formula; symmetry; case; method; remark; result
Cu2CdSiTeS3; Cm; -; r²SCANh; -; net moment 0.00 μB per atom
Rh5Si3; Pbam; -; r²SCAN; -; energy of formation -0.78 eV per atom
Ag2In2Te3S; C2; -; HSE; -; calculated band gap 1.06 eV
(VO)2(SeO3)3; P21/c; -; r²SCAN; -; energy of formation -1.49 eV per atom
MgNi2O3; Immm; -; r²SCAN+U; -; volume 9.2 Å³ per atom
AuPS; Pnma; -; r²SCAN; -; "density 6.66 g/cm³; energy above competing phases -8 meV/atom; cohesive energy 3.45 eV/atom"
Li2CuAs; F-43m; -; r²SCAN+rVV10; -; calculated least direct gap 0.98 eV
ZrZn5 (311) surface; F-43m; -; r²SCAN; -; surface energy 0.82 J/m²
Gd12Mg3Al10Si6O48; P1; -; r²SCAN; -; "shear modulus 86 GPa; Young's modulus 219 GPa"
LaScCCl2; P21/m; -; r²SCAN; -; net moment 0.00 μB per atom
MgIn30MoO32; P4mm; -; r²SCAN; -; energy of formation -1.54 eV per atom
Sc2RuAl3 (21-30) surface; P63/mmc; -; r²SCAN; -; work function 3.79 eV
Ti2CBi; R-3m; (0001) surface; r²SCAN+rVV10; -; work function 4.92 eV
NaMg2Sc2Zr2N3; P-3m1; -; r²SCAN; the magnetic order is undecided; net moment 0.06 μB per atom
W3B; Cmcm; -; r²SCAN; -; energy of formation -0.12 eV per atom
Cs7AsTe2; P63/mmc; -; r²SCAN+rVV10; -; "density 3.90 g/cm³; energy above competing phases 32 meV/atom; cohesive energy 2.26 eV/atom"
Cd3GeTe4 (103) surface; I-42m; -; r²SCAN+rVV10; -; surface energy 0.34 J/m²
BiSe2; P-3m1; -; rev-vdW-DF2; -; "density 7.55 g/cm³; energy above competing phases 141 meV/atom; states at Fermi level 0.66 per eV per atom"
Mg2OsSi; P63/mmc; -; r²SCAN; -; volume 16.8 Å³ per atom
CsMgVO4; Pnma; -; r²SCAN; -; energy of formation -2.69 eV per atom
ordered CdGe0.5Si0.5As0.5P1.5; P1; -; G₀W₀@r²SCAN (with r²SCAN's spin-orbit coupling added); -; "calculated least direct gap by G0W0 with spin-orbit coupling 1.91 eV; calculated excess of the least direct gap over the band gap by G0W0 with spin-orbit coupling 0.00 eV"
Ta2V4O15; P4/n; -; r²SCAN; -; "density 5.03 g/cm³; energy above competing phases 40 meV/atom; cohesive energy 6.35 eV/atom"
NaSr3SiS3; I-43m; -; r²SCAN; -; "density 3.17 g/cm³; energy above competing phases 64 meV/atom; cohesive energy 4.30 eV/atom"
Ta3TeBr7; P3m1; -; HSE; -; calculated band gap 1.44 eV